GaCoB2O6 (R-3), ferromagnetic (0001) sheets with alternating magnetization by SOGGA11 -> largest spin moment on one atom 0.000 μB
NiMnSrAs2 (I-4m2) by MACE-MPA-0 (machine-learned potential) (remark: doubtful: it relaxed to a cell whose proportions differ from the given one's by over 8%) -> elastic constant C44 29.13 GPa, Poisson's ratio (Hill average) 0.309, longitudinal speed of sound in a polycrystal 3.738 km/s, transverse speed of sound in a polycrystal 1.965 km/s, elastic Debye temperature 243.0 K